{"formula": "KCN (potassium cyanide)", "sg": "Pmmn", "xc": "DFT (r2SCAN)", "magnetic moment [μ_B/atom]": 0.00}
{"formula": "K3BaSbTe", "sg": "Pmma", "xc": "r²SCAN+rVV10", "magnetic moment [μ_B/atom]": 0.00}